Simulation summary

We ran ωB97M-V/SMD//B3LYP-D4 with no outer waters on aqueous [TiF2(H2O)4]²⁺ (octahedral, singlet) and found that its intrinsic atomic orbital charge on Ti is 1.70 e, its mean intrinsic atomic orbital charge per F ligand is -0.40 e, its mean intrinsic atomic orbital charge per water ligand is 0.27 e and its intrinsic atomic orbital charge on the most positive H is 0.469 e.

We ran ωB97M-V/SMD//B3LYP-D4 with no outer waters on the aqueous [TiO(NO3)(OH)(H2O)3] complex (distorted octahedral, singlet, ligand bound by 1 O; ligand, in any protonation state: nitrate) and found that its intrinsic atomic orbital charge on Ti is 1.39 e, its intrinsic atomic orbital charge on the NO3 ligand is -0.75 e, its mean intrinsic atomic orbital charge per water ligand is 0.15 e, its intrinsic atomic orbital charge on the oxo ligand is -0.67 e, its intrinsic atomic orbital charge on the hydroxide ligand is -0.42 e and its intrinsic atomic orbital charge on the most positive H is 0.447 e.